Simulation summary

a regular C-C bond near the interface of SiO2 on the polar faces of 4H-SiC (model 4), 1.1 Å into the 4H-SiC from interface 1, the Si face, (0001), of 4H-SiC against SiO2, at a site bonded to 1 C + 3 Si, Fermi level at the VBM of 4H-SiC / HSE (remark: one site in one model; the defect moves or rebonds away from this site; not checked against measurements) / charge-state +2 formation energy measured from the as-built neutral site -0.19 eV / charge-state +1 formation energy measured from the as-built neutral site 0.89 eV
a regular Si-Si bond near the interface of nitrided SiO2 on Si(001), 1.2 Å into the Si from interface 1, at a site bonded to 1 N + 3 Si, Fermi level at the VBM of Si / HISS (remark: one site in one model; not checked against measurements) / charge-state 0 formation energy measured from the as-built neutral site 0.00 eV